RPBE predicts that K4ZnP2 (R-3m) (-0.5% biaxial strain in the (0001) plane) has a calculated smallest direct gap of 1.230 eV.